DFT results

a-ZrSiO$_4$, reaction Zr-O + NH3 → Zr-NH2 + H-O of one molecule with one Zr-O bond, transition state, typical 2.24 Å bond, attacked Zr [6 O], leaving O [1 Si, 2 Zr, 106° and 129° to the bond]
functional: r2SCAN+rVV10
remark: a learned potential made the glass; other bonds change too; the attacked bond doesn't fully break
atoms-in-molecules (AIM) charge on the Zr undergoing attack: 2.62 e
atoms-in-molecules (AIM) net charge of the leaving oxygen: -1.44 e
partial charge (Bader) on the molecule's N: -1.50 e
Bader charge q(H) of the transferred atom: 0.60 e